With r²SCAN, we obtain for cubic LaNi₄Au (space group F4̄3m) an average Bader volume of La of 17.8 Å^3, an average Bader volume of Ni of 12.8 Å^3 and an average Bader volume of Au of 20.2 Å^3.
With r2SCAN+rVV10, we obtain for La2CuSnSe5 (space group Cmc21) a formation energy per atom of -1.4 eV/atom.